Computed values

zinc blende gallium monoarsenide, pair made of a magnesium dopant on a gallium site and hydrogen in an interstitial position (Mg_Ga–Hᵢ), charge -1, spin 1/2, about Cs symmetry, nucleus: As with 1 H at 1.71 Å, 3 Ga at 2.45 to 2.57 Å and 1 Mg at 2.58 Å, 1.71 Å from the atom with the most spin by r²SCAN on HSE06 geometries (remark: this charge is never the stable one; not fully relaxed; the isotropic part lacks core polarization; in a test radical the isotropic part was over 25% off the all-electron value) => isotropic ⁷⁵As hyperfine coupling a 602 MHz, axial ⁷⁵As hyperfine coupling b (A∥ = a + 2b) 27.3 MHz